U$_{3}$YP$_{4}$ [Cmmm] was studied in r2SCAN, where its interband ε$_{2}$ at 0.5 eV equals 25, its interband ε$_{2}$ at 0.75 eV equals 18, its interband ε$_{2}$ at 1 eV equals 13, its interband ε$_{2}$ at 1.25 eV equals 10, its interband ε$_{2}$ at 1.5 eV equals 8.1 and its interband ε$_{2}$ at 2 eV equals 8.0.
Within r2SCAN, MnFe2Co3 [P4/mmm] is found to have a shortest Fe–Co distance of 2.42 Å and a shortest Mn–Co distance of 2.51 Å.
Within r2SCAN, ScHfCuZn [P4mm] (remark: metallic, and in good metals electrons carry most of the heat) is found to have a B/G of 2.39, a longitudinal sound velocity of 4.42 km s⁻¹, a v$_{t}$ of 2.29 km s⁻¹, an average sound velocity of 2.56 km s⁻¹, a Debye temperature T$_{D}$ of 294 K and a minimum lattice thermal conductivity of 0.74 W/m·K.
EuLiFr$_{2}$At$_{6}$ [Fm$\bar{3}$m] was studied in r2SCAN+rVV10, where its magnetic moment at the Eu site equals 6.56 μB and its magnetic moment at the At site equals -0.06 μB.
Within r2SCAN, Pt$_{4}$MgCa [F$\bar{4}$3m] is found to have a volume-specific absorption cross-section σ$_{abs}$/V of a small sphere in H₂O (400–700 nm) of 18 μm²/μm³ and a volume-specific absorption cross-section σ$_{abs}$/V of a small sphere in H₂O (700–1350 nm) of 5.0 μm²/μm³.
Ac2ZrN2S2 [I4/mmm] was studied in r2SCAN, where its shortest Zr–N distance equals 2.17 Å, its shortest Zr–S distance equals 2.66 Å and its shortest Ac–N distance equals 2.84 Å.
Within r2SCAN, Co$_{2}$SbTe$_{3}$ [Pm] is found to have a N(E$_{F}$) of 0.31 per eV per atom.
GdTlSe$_{2}$ [R$\bar{3}$m] was studied in r2SCAN+rVV10, where its site-averaged Gd spin moment (incl. induced contributions) equals 7 μB.